[G0W0@ωB97X-D3(BJ)//ωB97X-D3(BJ)] gaseous Ti(OiPr)3, name: triisopropoxotitanium (remark: not checked against measurements): binding energy of occupied level 13 (counted from the highest, with levels of like energy grouped) = 16.1 eV, binding energy of occupied level 14 (counted from the highest, with levels of like energy grouped) = 19.0 eV, binding energy of occupied level 15 (counted from the highest, with levels of like energy grouped) = 19.2 eV, binding energy of occupied level 16 (counted from the highest, with levels of like energy grouped) = 22.4 eV, binding energy of occupied level 17 (counted from the highest, with levels of like energy grouped) = 24.2 eV, binding energy of occupied level 18 (counted from the highest, with levels of like energy grouped) = 29.7 eV
[ωB97M-V/SMD//B3LYP-D4] aqueous cleavage of the Si-O bond of Si-OH at a corner of the cube Si8O12, whose other corners bear H (a cluster model of SiO2) by water, competing associative path, not the lowest found, 3 extra explicit waters, pure water (remark: this method missed its lab check): Gibbs energy barrier at 25 °C (largest rise from the reactants or any minimum reached first) = 97.5 kJ/mol
[HSE06 on r2SCAN+rVV10 geometries] wz-AlN:Li,Si with 2.08% Li and 4.17% Si as percentages of all cation sites, 0 GPa, one Al45Si2LiN48 quasirandom supercell, spatially uniform +P to −P switching through P6_3/mmc (remark: not checked against measurements): switching barrier = 220.1 meV per formula unit
[TASK] interstitial F near the interface of amorphous HfO2 on amorphous InGaZn4O7, 4.6 Å into the amorphous HfO2 from interface 1, bonded to 2 Hf at charge +1, bonded to 3 Hf at charge -1 (remark: one site in one model; includes a wider rearrangement of the stack; involves a charge at which the stack's own anions bond to each other; its depth differs with its charge; the same calculation in HSE06 missed its lab check): effective correlation energy U (charge 0) = 0.02 eV
[r2SCAN+rVV10] tetragonal-phase (P4mm) PbTiO3 (001) capacitor with a SrO-ended SrRuO3(001) lower electrode and a SrO-ended SrVO3(001) upper electrode, shorted, 17 cation planes thick, ending in TiO2, cubic perovskite SrRuO3 and cubic perovskite SrVO3 strained to fit the film, abrupt single-domain model, polarized away from the top interface, reached by spontaneous reversal from the opposite polarity, planes counted from the interface that the polarization points away from (remark: not checked against measurements): density of states at the Fermi level in cation plane 7 = 2.4e-07 per eV per cation, density of states at the Fermi level in cation plane 8 = 1.8e-06 per eV per cation, density of states at the Fermi level in cation plane 9 = 2e-06 per eV per cation, density of states at the Fermi level in cation plane 10 = 1.5e-05 per eV per cation, density of states at the Fermi level in cation plane 11 = 7.3e-05 per eV per cation, density of states at the Fermi level in cation plane 12 = 0.00014 per eV per cation
[r2SCAN] non-crystalline Ga-Zn oxide of metal composition Ga:Zn = 5:1, O atom (bonded to 2 Ga and 1 Zn at 1.80 to 2.10 Å), defect-free quenched configuration #7 (remark: such values missed their lab check; a learned potential made the glass): quadrupole coupling C_Q of ¹⁷O = 5.18 MHz, field-gradient asymmetry η = 0.28
[HSE06 ΔSCF on r2SCAN geometries] baddeleyite-type hafnium(IV) oxide, Sr_{Hf}-H_{i}, charge -1, atom: Hf with 7 O at 2.08 to 2.18 Å and 1 H at 2.36 Å, 2.4 Å from the defect (remark: such values missed their lab check, which had only other elements; the frozen core may make Hf's shifts 10 to 20% too large): core-level Hf 4f binding-energy shift (relative to the perfect crystal) = 0.01 eV
[r2SCAN] TaB2 (tantalum diboride) (P6/mmm, #191), vacancy-assisted Sn migration, on the Ta sublattice, in a pair with one Ta vacancy: Bader charge of Sn (at the transition state) = 0.94 e, magnetic moment of Sn (at the transition state) = 0 μB, relaxation volume (at the transition state) = 9.8 Å³, shortest Sn-B distance (at the transition state) = 2.30 Å, shortest Sn-Ta distance (at the transition state) = 2.53 Å
[ωB97M-V//r2SCAN+rVV10] GaF3(01-12) at its fivefold site, ligand transfer F* + HBr → Br* + HF, which hands Br to a top Ga atom (originally bonded to 5 F), 2.01 nm² cell (remark: r2SCAN+rVV10 missed its lab check on barriers; a higher saddle may lie on the way; a lower path may exist; the saddle covers only a later part of the step): activation barrier (from the start of the path) = 0.69 eV, transition-state energy (relative to the separated reactants) = -0.34 eV, overall barrier (largest rise from any state to a later one, desorption included) = 1.29 eV
[DD-PBE0 on HSE06 geometries] theta-aluminum(III) oxide, N_{O}-Si_{Al}, charge +1, spin 1/2, on the Al site with 4 O at a mean 1.77 Å and the O site with 3 Al at a mean 1.79 Å, about C1 symmetry, nucleus: O with 1 Si at 1.64 Å and 2 Al at 1.97 to 1.98 Å, 2.69 Å from the atom with the most spin (remark: the sign means little, as η is near 1): quadrupole coupling eQVzz/h of ¹⁷O = -3.95 MHz
[PBEsol] H-terminated Si(100)-(2×1) (one H per dimer atom), band of the rock of CH3 bonded to N (mixed with the antisymmetric N-C stretch of CH3 bonded to N; the 3rd highest in wavenumber of 3 such; 2 modes per cell) at the reacting site after the step Si-H* + Mo(NtBu)2(NMe2)2 → Si-Mo(NtBu)2(NMe2)* + HNMe2, 1.2 nm² supercell (remark: not checked against measurements; the product may have lower forms): infrared intensity (per cell, field normal to the surface) = 0.0 km/mol
[harmonic transition-state theory on RPBE//rev-vdW-DF2] reaction MoCp(CO)2(NO)* → Mo(CO)2(NO)* + (Cp)* on Mo(111) (remark: an adsorbate's ring lies on the surface, and has nearly left its metal; it probably has a faster way to split): log10 of the forward rate constant in s⁻¹ (200 °C) = 7.5, log10 of the forward rate constant in s⁻¹ (300 °C) = 8.6, log10 of the forward rate constant in s⁻¹ (400 °C) = 9.4
[r2SCAN+rVV10//rev-vdW-DF2] IrCl(CO)3* → Ir(CO)3* + Cl* on Si-terminated IrSi(011) (b < a < c) with 7.6 I nm⁻² preadsorbed, 1.57 nm² surface supercell (remark: the same calculation in rev-vdW-DF2 missed its lab check on clean surfaces' barriers; the saddle has no imaginary mode on a rigid slab; the layer rearranges into a higher form than its reference, and a lower one may exist): activation barrier from the adsorbed reactant = 2.24 eV, energy of the transition state relative to the gas-phase reactant = 1.54 eV
[r2SCAN+rVV10] α-cristobalite SiO2(101) at a hydroxyl coverage of 4.9 nm⁻² (one OH per silanol Si), reaction O-H* + SiH2Me2 → O-SiHMe2* + H2 (first ligand exchange), 1.63 nm² surface cell: highest occupied level of the slab (after the step, with any gaseous product gone, relative to vacuum) = -7.64 eV, lowest unoccupied level of the slab (after the step, with any gaseous product gone, relative to vacuum) = -1.41 eV, change in the cell's outward dipole (after the step, with any gaseous product gone, from the surface before the step) = 0.15 e Å
[HSE06] Fe on B's site in free-standing monolayer h-BN (remark: depends on the cell's size; a hybrid suits the metal reservoir poorly; a lower bound, as the guest's own compounds aren't counted; not checked against measurements): formation energy when neutral (B-rich, with Fe from bcc Fe) = 5.66 eV, formation energy when neutral (N-rich, with Fe from bcc Fe) = 2.99 eV
[r2SCAN] non-crystalline Ga-Zn oxide of metal composition Ga:Zn = 1:1, O atom (bonded to 2 Ga and 1 Zn; 3.36 Å from the defect) at an O vacancy (charge 0; the missing O was bonded to 4 Zn; nearest metals Zn at 1.8 Å, Zn at 1.8 Å, Zn at 1.9 Å, Zn at 3.0 Å and Ga at 3.3 Å) (remark: not checked against measurements; a learned potential made the glass; with the core hole its sign may differ): initial-state O 1s binding-energy shift (relative to its element's mean in the defect-free film) = 0.20 eV, initial-state O 1s binding-energy shift (relative to the same atom without the defect) = 0.07 eV